r2SCAN+rVV10 gives C11H13ON4Cl [P1] an electrons per atom (filled shells, N 2p) of 3.2, a band centre from the valence band top (filled shells, N 2p) of -4.39 eV, an electrons per atom (filled shells, Cl 3p) of 5.1 and a band centre from the valence band top (filled shells, Cl 3p) of -3.33 eV.

DFT-r2SCAN gives Ti3NbIn [Cmcm] an electrons per atom (filled shells, In 5p) of 2.6 and a band centre from the Fermi level (filled shells, In 5p) of -2.69 eV.

DFT-r2SCAN gives ZrNiRuGa [F-43m] an electrons per atom (filled shells, Ga 4s) of 1.1, a band centre from the Fermi level (filled shells, Ga 4s) of -7.55 eV, an electrons per atom (filled shells, Ga 4p) of 2.4 and a band centre from the Fermi level (filled shells, Ga 4p) of -3.64 eV.

DFT-r2SCAN predicts that Pt5Ag7 [Pm] has an electrons per atom (filled shells, Pt 5d) of 9.1, a band centre from the Fermi level (filled shells, Pt 5d) of -2.70 eV, an electrons per atom (filled shells, Ag 4d) of 9.9 and a band centre from the Fermi level (filled shells, Ag 4d) of -4.52 eV.

DFT-r2SCAN gives BaCa2La [R3m] an electrons per atom (filled shells, Ba 5p) of 6.0, a band centre from the Fermi level (filled shells, Ba 5p) of -14.41 eV, an electrons per atom (filled shells, La 5d) of 2.5, a band centre from the Fermi level (filled shells, La 5d) of -0.83 eV, an electrons per atom (filled shells, La 4f) of 0.1 and a band centre from the Fermi level (filled shells, La 4f) of -0.65 eV.

DFT-r2SCAN predicts that Sc3Cr2Mn7 [C2] has an electrons per atom (filled shells, Sc 3d) of 1.9, a band centre from the Fermi level (filled shells, Sc 3d) of -1.45 eV, an electrons per atom (filled shells, Cr 3d) of 5.1, a band centre from the Fermi level (filled shells, Cr 3d) of -2.15 eV, an electrons per atom (filled shells, Mn 3d) of 5.6 and a band centre from the Fermi level (filled shells, Mn 3d) of -3.09 eV.

DFT-r2SCAN gives La3Cu4Sb4O2 [I4/mmm] an electrons per atom (filled shells, La 5d) of 1.7, a band centre from the Fermi level (filled shells, La 5d) of -3.43 eV, an electrons per atom (filled shells, La 4f) of 0.2, a band centre from the Fermi level (filled shells, La 4f) of -2.55 eV, an electrons per atom (filled shells, Cu 3d) of 9.8 and a band centre from the Fermi level (filled shells, Cu 3d) of -3.22 eV.

DFT-r2SCAN predicts that Y4Ag3Al [Pmm2] has an electrons per atom (filled shells, Y 4d) of 2.0, a band centre from the Fermi level (filled shells, Y 4d) of -1.64 eV, an electrons per atom (filled shells, Ag 4d) of 9.7, a band centre from the Fermi level (filled shells, Ag 4d) of -5.34 eV, an electrons per atom (filled shells, Al 3p) of 2.6 and a band centre from the Fermi level (filled shells, Al 3p) of -1.70 eV.

DFT-r2SCAN predicts that Ta10Ga6C [P-31m] has an electrons per atom (filled shells, C 2p) of 3.3 and a band centre from the Fermi level (filled shells, C 2p) of -4.37 eV.

DFT-r2SCAN gives La3Zn3In2 [Cmcm] an electrons per atom (filled shells, La 5d) of 2.4, a band centre from the Fermi level (filled shells, La 5d) of -1.60 eV, an electrons per atom (filled shells, La 4f) of 0.1, a band centre from the Fermi level (filled shells, La 4f) of -1.00 eV, an electrons per atom (filled shells, Zn 3d) of 9.9 and a band centre from the Fermi level (filled shells, Zn 3d) of -7.13 eV.

r2SCAN+rVV10 predicts that Rb2SnBr5Cl [I4mm] has an electrons per atom (filled shells, Rb 4p) of 6.0, a band centre from the valence band top (filled shells, Rb 4p) of -9.28 eV, an electrons per atom (filled shells, Sn 5s) of 1.1, a band centre from the valence band top (filled shells, Sn 5s) of -7.54 eV, an electrons per atom (filled shells, Sn 5p) of 1.9 and an electrons per atom (filled shells, Br 4p) of 5.4.

DFT-r2SCAN predicts that K4In2Si8O21 [P21/c] has an electrons per atom (filled shells, Si 3p) of 0.9, a band centre from the valence band top (filled shells, Si 3p) of -4.50 eV, an electrons per atom (filled shells, O 2p) of 5.2 and a band centre from the valence band top (filled shells, O 2p) of -2.55 eV.

r2SCAN+rVV10 predicts that C20H26Cl4F2N8P4 [P-1] has an electrons per atom (filled shells, C 2p) of 2.8, a band centre from the valence band top (filled shells, C 2p) of -5.07 eV, an electrons per atom (filled shells, H 1s) of 0.7, a band centre from the valence band top (filled shells, H 1s) of -5.43 eV, an electrons per atom (filled shells, P 3p) of 1.5 and a band centre from the valence band top (filled shells, P 3p) of -6.81 eV.

DFT-r2SCAN predicts that Mg2TiGeN4 [Pmn21] has an electrons per atom (filled shells, N 2p) of 4.5 and a band centre from the valence band top (filled shells, N 2p) of -1.91 eV.

r2SCAN+rVV10 gives C8H8Br2CdN2S2 [P-1] an electrons per atom (filled shells, N 2p) of 3.6, a band centre from the valence band top (filled shells, N 2p) of -4.56 eV, an electrons per atom (filled shells, H 1s) of 0.6, a band centre from the valence band top (filled shells, H 1s) of -5.56 eV, an electrons per atom (filled shells, Cd 4d) of 10 and a band centre from the valence band top (filled shells, Cd 4d) of -7.18 eV.

r2SCAN+rVV10 predicts that Cs3RbK2I6 [C2/m] has an electrons per atom (filled shells, Cs 5p) of 6.0, a band centre from the valence band top (filled shells, Cs 5p) of -6.92 eV, an electrons per atom (filled shells, Rb 4p) of 6.0, a band centre from the valence band top (filled shells, Rb 4p) of -9.33 eV, an electrons per atom (filled shells, K 3p) of 6.0 and a band centre from the valence band top (filled shells, K 3p) of -12.25 eV.

DFT-r2SCAN gives Sc12Cu6In [Im-3] an electrons per atom (filled shells, Sc 3d) of 1.9, a band centre from the Fermi level (filled shells, Sc 3d) of -1.48 eV, an electrons per atom (filled shells, Cu 3d) of 9.7, a band centre from the Fermi level (filled shells, Cu 3d) of -3.81 eV, an electrons per atom (filled shells, In 5s) of 1.3 and a band centre from the Fermi level (filled shells, In 5s) of -6.14 eV.

DFT-r2SCAN predicts that LaRuGa [Pnma] has an electrons per atom (filled shells, Ga 4s) of 1.1, a band centre from the Fermi level (filled shells, Ga 4s) of -6.52 eV, an electrons per atom (filled shells, Ga 4p) of 1.9 and a band centre from the Fermi level (filled shells, Ga 4p) of -2.65 eV.

r2SCAN+rVV10 predicts that Cs2Hg2SnI4 [I4/mmm] has an electrons per atom (filled shells, Cs 5p) of 6.0, a band centre from the Fermi level (filled shells, Cs 5p) of -8.86 eV, an electrons per atom (filled shells, Hg 5d) of 10, a band centre from the Fermi level (filled shells, Hg 5d) of -6.56 eV, an electrons per atom (filled shells, Sn 5s) of 1.9 and a band centre from the Fermi level (filled shells, Sn 5s) of -6.41 eV.

DFT-r2SCAN predicts that LaAu6In2 [Immm] has an electrons per atom (filled shells, In 5s) of 1.4, a band centre from the Fermi level (filled shells, In 5s) of -5.41 eV, an electrons per atom (filled shells, In 5p) of 2.2 and a band centre from the Fermi level (filled shells, In 5p) of -3.70 eV.

r2SCAN+rVV10 gives PdCrTe6 [P-1] an electrons per atom (filled shells, Te 5p) of 4.1 and a band centre from the Fermi level (filled shells, Te 5p) of -3.24 eV.

r2SCAN+rVV10 predicts that Zn(HSeO3)2·2H2O [P21/c] has an electrons per atom (filled shells, O 2p) of 5.0 and a band centre from the valence band top (filled shells, O 2p) of -3.13 eV.

r2SCAN+rVV10 gives CaHAt2 [P-1] an electrons per atom (filled shells, H 1s) of 1.0, a band centre from the valence band top (filled shells, H 1s) of -4.98 eV, an electrons per atom (filled shells, At 6p) of 5.6 and a band centre from the valence band top (filled shells, At 6p) of -1.11 eV.

r2SCAN+U+rVV10 predicts that Cr2O5 [Cmcm] has an electrons per atom (filled shells, Cr 3d) of 3.9, a band centre from the valence band top (filled shells, Cr 3d) of -4.05 eV, an electrons per atom (filled shells, O 2p) of 4.6 and a band centre from the valence band top (filled shells, O 2p) of -3.54 eV.

DFT-r2SCAN predicts that Ba3SrMg8 [R3m] has an electrons per atom (filled shells, Ba 5p) of 6.0 and a band centre from the Fermi level (filled shells, Ba 5p) of -14.11 eV.

r2SCAN+rVV10 gives Ba6Bi3O2 [I4/mmm] an electrons per atom (filled shells, O 2p) of 5.3 and a band centre from the Fermi level (filled shells, O 2p) of -2.24 eV.

r2SCAN+rVV10 gives Ag2MgGaTe4 [I-4] an electrons per atom (filled shells, Ag 4d) of 9.8, a band centre from the Fermi level (filled shells, Ag 4d) of -3.80 eV, an electrons per atom (filled shells, Ga 4s) of 1.1, a band centre from the Fermi level (filled shells, Ga 4s) of -7.02 eV, an electrons per atom (filled shells, Ga 4p) of 1.9 and an electrons per atom (filled shells, Te 5s) of 1.8.

DFT-r2SCAN gives LaO2 [P-1] an electrons per atom (filled shells, La 5d) of 1.1, a band centre from the valence band top (filled shells, La 5d) of -1.69 eV, an electrons per atom (filled shells, La 4f) of 0.2, a band centre from the valence band top (filled shells, La 4f) of -0.91 eV, an electrons per atom (filled shells, O 2p) of 4.5 and a band centre from the valence band top (filled shells, O 2p) of -1.80 eV.

r2SCAN+rVV10 predicts that NiCo3Te8 [R-3m] has an electrons per atom (filled shells, Ni 3d) of 8.8, a band centre from the Fermi level (filled shells, Ni 3d) of -2.52 eV, an electrons per atom (filled shells, Co 3d) of 8.0, a band centre from the Fermi level (filled shells, Co 3d) of -1.69 eV, an electrons per atom (filled shells, Te 5s) of 1.9 and a band centre from the Fermi level (filled shells, Te 5s) of -11.51 eV.

r2SCAN+U gives MnSbO4 [Cmmm] an electrons per atom (filled shells, Mn 3d) of 4.9, a band centre from the valence band top (filled shells, Mn 3d) of -3.37 eV, an electrons per atom (filled shells, Sb 5s) of 0.7, a band centre from the valence band top (filled shells, Sb 5s) of -8.80 eV, an electrons per atom (filled shells, Sb 5p) of 1.0 and a band centre from the valence band top (filled shells, Sb 5p) of -5.34 eV.

DFT-r2SCAN gives RbAg2Ca2F7 [C2/m] an electrons per atom (filled shells, Rb 4p) of 6.0, a band centre from the valence band top (filled shells, Rb 4p) of -9.09 eV, an electrons per atom (filled shells, Ag 4d) of 9.9, a band centre from the valence band top (filled shells, Ag 4d) of -1.27 eV, an electrons per atom (filled shells, F 2p) of 5.8 and a band centre from the valence band top (filled shells, F 2p) of -3.03 eV.

DFT-r2SCAN gives V2CSb [R-3m] an electrons per atom (filled shells, V 3d) of 3.9, a band centre from the Fermi level (filled shells, V 3d) of -2.46 eV, an electrons per atom (filled shells, C 2p) of 3.4, a band centre from the Fermi level (filled shells, C 2p) of -4.34 eV, an electrons per atom (filled shells, Sb 5s) of 1.7 and a band centre from the Fermi level (filled shells, Sb 5s) of -9.90 eV.